Simulation summary

Formula, Symmetry, Functional, Average volume per atom [Å³/atom]
SnHfN2, R3m, r²SCAN, 16